Q: What does r2SCAN give for a-Ge$_{0.31}$Sb$_{0.29}$S$_{0.4}$ (remark: a learned potential made the glass)?
A: The ε$_{s}$ is 20.151.

Q: What does r2SCAN give for a-Nb$_{0.35}$Ta$_{0.24}$Ti$_{0.16}$Te$_{0.25}$O$_{2.295}$ (remark: a learned potential made the glass)?
A: The ε$_{s}$ is 22.008.